We ran PBEsol on a MnSiY(100) slab (space group P4/nmm) (5.8 Å film) and found that its magnetic moment per atom is 0.53 μ_B/atom.